[AM05] WMoRu3Co3 (space group P-6m2), Ni substituting for Ru, 1 in 9: electronic density of states near the Fermi level (within about 0.4 eV) = 0.920 states/eV per atom
[HSE12s] HfPTi (space group P31m), Sc substituting for Hf, 1/9 substitution: electronic density of states near the Fermi level (within about 0.4 eV) = 0.578 states/eV per atom